DFT results

| crystal | symmetry | method | result |
|---|---|---|---|
| SrZn2Ge2 (strontium zinc germanide) | I4/mmm | DFT-r2SCAN | size of the Zn NMR quadrupolar coupling CQ 9.09 MHz; highest nuclear quadrupole resonance frequency of zinc 2.73 MHz; zz component of the Ge electric-field-gradient tensor in its principal axis system -11.7 ×10²¹ V/m²; EFG asymmetry parameter η at the Ge site 0.00; size of the Ge NMR quadrupolar coupling CQ 55.4 MHz; highest nuclear quadrupole resonance frequency of germanium 9.24 MHz |
| AlAmTeO6 | P-31c | DFT-r2SCAN | site-projected magnetic moment of Am 5.50 μB |
| SrGeRuO5 | C2/c | DFT-r2SCAN | atomic volume 12.8 A^3/atom |
| chalcopyrite In0.5Ga0.5Sb | - | r2SCAN+rVV10 | formation energy from the elements -0.20 eV per atom |
| La10Sn3Te3 (lanthanum tin telluride) | P-62m | DFT-r2SCAN | mean La Bader volume 29.2 Å3; mean Sn Bader volume 41.4 Å3; mean Te Bader volume 39.1 Å3 |
| Hf-Fe-Ga compound HfFeGa | Amm2 | DFT-r2SCAN | modulus of the Fe atomic spin moment with SO coupling 2.37 μB; total ms (with SOC) 0.63 μB per formula unit |
| ordered SnTe0.75Se0.25 | P2/c | r2SCAN+rVV10 | mean Sn Bader volume 25.3 Å3; mean Te Bader volume 37.1 Å3; mean Se Bader volume 31.2 Å3 |
| Ta2Mo | I4/mmm | DFT-r2SCAN | B0 223 GPa |